Formula; Symmetry; Method; Calculated band gap [eV]
ScGe2SbTe5; P3m1, no. 156; DFT-LDA; 0.42